Simulation summary

formula	symmetry	case	functional	remark	result
Ru<sub>2</sub>BiTiO<sub>6</sub>	#146	+3% biaxial strain in the (11-20) plane	MACE-MPA-0 (machine-learned potential)	-	strain energy 7.579 meV per atom; half-trace of the in-plane stress tensor (compression negative) 4.035 GPa
Ba3ZrTi2O9	P4/mmm	+4.5% shear strain between [100] and [001]	PBEsol	-	strain energy 9.013 meV per atom; stress in shear 4.833 GPa
VLiK<sub>2</sub>S<sub>4</sub>	#70	+2% biaxial strain in the (001) plane, other dimensions held	PET-MAD-S 1.6 (machine-learned potential)	-	strain energy 2.684 meV per atom; half-trace of the in-plane stress tensor (compression negative) 0.792 GPa
NiCoSi<sub>4</sub>	#123	-3.6% biaxial strain in the (001) plane	MACE-MPA-0 (machine-learned potential)	-	strain energy 21.29 meV per atom; half-trace of the in-plane stress tensor (compression negative) -7.293 GPa
CuCaP	#194	-3% uniaxial strain along [0001]	r²SCAN	-	strain energy 4.974 meV per atom; uniaxial stress (+ tensile, − compressive) -2.973 GPa
CdZnGe4O10	Amm2	-2.4% biaxial strain in the (001) plane, other dimensions held	PET-OMAD-S+D3(BJ) (machine-learned potential)	doubtful: it relaxed to a cell whose proportions differ from the given one's by over 8%	strain energy 16.45 meV per atom; half-trace of the in-plane stress tensor (compression negative) -10.40 GPa
NbSF<sub>2</sub>	#123	-3% biaxial strain in the (001) plane	SevenNet-l3i5 (machine-learned potential)	-	strain energy 30.84 meV per atom; half-trace of the in-plane stress tensor (compression negative) -8.687 GPa
MnNaH<sub>3</sub>	#221	+0.75% biaxial strain in the (111) plane	MS2	not the ground state; doubtful: it includes the strain energy of another functional's geometry	strain energy -0.530 meV per atom
CuFeI4	Cm	-4.5% biaxial strain in the (001) plane	LDA	doubtful	strain energy 28.39 meV per atom; half-trace of the in-plane stress tensor (compression negative) -4.064 GPa
CsLiCrO4	F-43m	-1.5% biaxial strain in the (111) plane	PBE	-	strain energy 1.870 meV per atom; half-trace of the in-plane stress tensor (compression negative) -1.007 GPa
Ga<sub>4</sub>ZnCdO<sub>8</sub>	#216	+1% uniaxial strain along [001]	PET-OMAD-S (machine-learned potential)	-	strain energy 0.384 meV per atom; uniaxial stress (+ tensile, − compressive) 1.127 GPa
Sc<sub>2</sub>PBr<sub>2</sub>Cl	#47	-1% biaxial strain in the (010) plane	PET-OMat-S (machine-learned potential)	-	strain energy 2.187 meV per atom; half-trace of the in-plane stress tensor (compression negative) -1.442 GPa